[r2SCAN+rVV10] C10H14O3S2 (P2_1, no. 4): mean Bader effective charge Q_B of C = 0.05 e, mean Bader effective charge Q_B of H = 0.14 e, mean Bader effective charge Q_B of O = -1.22 e, mean Bader effective charge Q_B of S = 0.61 e
[r2SCAN+rVV10] InTi5Te8 (C2/m): mean Bader effective charge Q_B of In = 0.61 e, mean Bader effective charge Q_B of Ti = 1.40 e, mean Bader effective charge Q_B of Te = -0.95 e
[r2SCAN+U+rVV10] MnTlKCl4 (P2_1/m, no. 11): mean Bader effective charge Q_B of K = 0.86 e, mean Bader effective charge Q_B of Tl = 0.78 e, mean Bader effective charge Q_B of Mn = 1.37 e, mean Bader effective charge Q_B of Cl = -0.75 e
[DFT-r2SCAN] Tl2ScLi (P4/mmm, no. 123): mean Bader effective charge Q_B of Li = 0.87 e, mean Bader effective charge Q_B of Sc = 1.45 e, mean Bader effective charge Q_B of Tl = -1.16 e